Cd5ZnS3Se3 (space group Cm), neutral cadmium-site vacancy (VCd) (site 2 of 5), 24-atom supercell by GGA-PBEsol (remark: doubtful) → net spin magnetic moment per cell 0.333 μ_B, maximum spin magnetic moment on a single atom 0.080 μ_B
Y6GaSb2 (space group P-62m), (10-10) surface plane, film 21.2 angstroms in thickness by r²SCAN → mean NN distance 3.073 angstrom, distance between the top and bottom atomic planes of the slab 19.32 angstrom, shortest nearest-neighbor distance 2.947 angstrom
ordered Mg0.25Cd0.5Zn0.25Se (space group Pm), neutral selenium-site vacancy (VSe) (next to 1 Cd, 1 Mg and 2 Zn), 32-atom supercell by GGA-PBEsol → computed largest energy gap near the Fermi level 1.295 eV, computed HOMO-LUMO gap 1.295 eV
Cs2KI3 (space group P-3m1), (11-20) surface plane, film 10.5 angstroms in thickness by HSE → IP 5.89 eV
Rb2LiInF6 (space group Fm-3m), barium atom occupying a rubidium lattice site (BaRb), 1 of 8 replaced by GGA-PBEsol (remark: doubtful) → net spin magnetic moment per cell 0.342 μ_B, maximum spin magnetic moment on a single atom 0.016 μ_B
lithium niobate-type ZnGeO3, gold atom occupying a zinc lattice site (AuZn), 1 of 8 replaced by GGA-PBEsol → net spin magnetic moment per cell 1 μ_B, maximum spin magnetic moment on a single atom 0.470 μ_B
ordered Mg2.5Zn0.5Ga2 (space group P4/mmm), (110) surface plane, film 9.3 angstroms in thickness by HSE (remark: doubtful: it includes the strain energy of another functional's geometry) → surface energy per unit area 0.63 J m-2
cinnabar-type HgSe (space group P3221), molybdenum atom occupying a mercury lattice site (MoHg), 1 of 12 replaced by PBEsol+DMFT → largest lasting magnetic moment of any d shell in the paramagnetic regime 2.435 μ_B, largest instantaneous d-shell magnetic moment 2.788 μ_B
CoNiCu (space group P4/nmm) by HSE (remark: doubtful: it includes the strain energy of another functional's geometry) → E_form 0.02 eV/atom
MoN (space group P63/mmc), tantalum atom occupying a molybdenum lattice site (TaMo) (site 2 of 2), 1 of 16 replaced by r²SCAN → mean density of states in a window of roughly ±0.4 eV centred on E_F 0.362 states/eV per atom
NaYTl2Cl6 (space group R-3) by HISS → computed largest energy gap near the Fermi level 5.635 eV, computed HOMO-LUMO gap 5.635 eV
Li2CaAg2As2 (space group R-3m), (10-11) surface plane, film 7.5 angstroms in thickness by PET-OMat-S (machine-learned potential) → surface energy per unit area 0.71 J m-2
TaS2 (space group R-3m), Mn substituting for Ta, 1 in 8 by GGA-PBEsol (remark: doubtful) → net spin magnetic moment per cell 4.059 μ_B
ScZr4Cu (space group P4/mmm) by vdW-DF-cx (remark: doubtful: it includes the strain energy of another functional's geometry) → E_form -0.04 eV/atom
ordered Sn0.0625Si0.9375 (space group P3m1), neutral silicon self-interstitial (Si_{i}), 64-atom supercell by r²SCAN (remark: doubtful: a label or description may not fit the structure that was computed) → mean density of states in a window of roughly ±0.4 eV centred on E_F 0.084 states/eV per atom
Ta2W3Al6 (space group Amm2) by PET-OMAD-S (machine-learned potential) → average volume per atom 15.5 Å^3/atom
CuAu5Sn4, (110) film, about 12 Å thick, with Ag for the outermost Sn by vdW-DF2 → mean density of states in a window of roughly ±0.2 eV centred on E_F 0.389 states/eV per atom
ordered Sr0.25Ca0.75ZrO3 (space group Pm) by rigid-ion Morse (force field) → alloy formation enthalpy from the Pnma parent compounds SrZrO3 and CaZrO3 9.643 meV/atom
Ti2NbCN2 (space group I4/mmm), neutral carbon self-interstitial (C_{i}), pure-element reservoirs, 30-atom supercell by r²SCAN+rVV10 → formation energy 4.97 eV
Na2B2Se7 (space group P-1), neutral selenium-site vacancy (VSe) (site 2 of 4), pure-element reservoirs, 44-atom supercell by LDA (remark: doubtful: it includes the strain energy of another functional's geometry) → formation energy 0.83 eV
Sc3Te2Se2 (space group C2/m), (110) surface plane, film 3.7 angstroms in thickness by GGA-PBEsol → mean density of states in a window of roughly ±0.2 eV centred on E_F 0.952 states/eV per atom
YbAg2Si2 (space group I4/mmm), Li substituting for Ag, 1 in 10 by rMS-RPBEl → mean density of states in a window of roughly ±0.4 eV centred on E_F 0.288 states/eV per atom
PtCo2CuAl4 (space group I4/mmm) by HSE → mean density of states in a window of roughly ±0.4 eV centred on E_F 0.168 states/eV per atom, spin polarization near the Fermi level 9.40 %, maximum spin magnetic moment on a single atom 1.566 μ_B
Ca2OCl2 (space group P-3m1) by HISS → electron effective mass 0.81 mₑ